Calculated properties

## amorphous InGaZnO4 of low density (5.24 g/cm³), O atom (neighbours Ga at 1.89 Å (which has 4 O), In at 2.06 Å (4 O), In at 2.22 Å (6 O)), defect-free, quenched sample 1, 1 eV broadening, energy scale calibrated to ZnO's measured peak
LAK with a full core hole on r²SCAN geometries results
remark: such values missed their lab check; a learned potential made the glass
X-ray absorption onset E_onset at the O K edge (0.25 Mb criterion): 531.15 eV
E_centroid (O K-edge XAS, 528–548 eV): 538.42 eV
energy of the 1st of 2 peaks in the oxygen K-edge X-ray absorption spectrum: 533.6 eV
E_peak (O K-edge XAS, 2nd of 2 peaks): 540.8 eV